At the WC level, RuNaO3 (R-3c) (remark: not the ground state) shows a magnetic moment per atom of 0.12 μB/atom.
At the DFT (LDA) level, trigonal Ga2FeS4 (FM spin arrangement) shows a magnetic moment per atom of 0.53 μB/atom.
According to rVV10, CrBrI2 (Cmcm) (remark: not the ground state) has a magnetic moment per atom of 0.75 μB/atom.
At the TM level, CrAs2Se6 (R3) (same cell size and shape as CrP2Se6) shows a magnetic moment per atom of 0.24 μB/atom.
At the DFT-PBEsol level, Co3NiAl2 (Cm) (+1.6% biaxial strain in the (100) plane, other dimensions held) shows a magnetic moment per atom of 0.46 μB/atom.
According to DFT (LDA), CoFeTiGe (F-43m) has a magnetic moment per atom of 0.22 μB/atom.
At the DFT (r2SCAN) level, TlNp3 (Pm-3m) shows a magnetic moment per atom of 3.57 μB/atom.
At the DFT-PBEsol level, Pu2InSi (P4/mmm) (remark: not the ground state) shows a magnetic moment per atom of 0.00 μB/atom.